- diamond-cubic Ge in Fd-3m, interstitial O next to interstitial O, at the measured lattice, charge 0, Cs symmetry: PBEsol mean distance from O to 2 Ge neighbours (for the other of the defect's two O, 64-site cell, one k-point) 1.804 Å, mean distance from O to 2 Ge neighbours (for one of the defect's two O, 64-site cell, one k-point) 1.801 Å